Simulation summary

The (110) surface of CdSiP2 (space group I-42d) was studied in r2SCAN meta-GGA, where its ionization potential equals 5.72 eV. a (001)-oriented HfMoGe surface (space group #62) was studied in r²SCAN+rVV10, where its work function equals 4.43 eV. Ir3Cu (space group Pm-3m) was studied in r2SCAN meta-GGA, where its shear modulus equals 125 GPa and its Young's modulus equals 331 GPa. Within r2SCAN meta-GGA, PtAu (space group #123) is found to have a shear modulus of 35 GPa and a Young's modulus of 99 GPa.